* gaseous LaCl2(NEt2)⁻, doublet, anion of: dichloro(diethylamido)lanthanum: ωB97X-D3(BJ) net atomic charge of lanthanum in the Hirshfeld scheme 0.22 e, Hirshfeld charge q(Cl) per atom -0.42 e, q_Hirshfeld(NEt2) -0.37 e, Hirshfeld spin population on the La atom 0.93, Hirshfeld spin population ρ_spin of each Cl 0.01, Hirshfeld spin population on the NEt2 ligand 0.05
* gaseous La(NMe2)3, name: tris(dimethylamido)lanthanum: ωB97X-D3(BJ) net atomic charge of lanthanum in the Hirshfeld scheme 0.87 e, net Hirshfeld charge of each dimethylamido group -0.29 e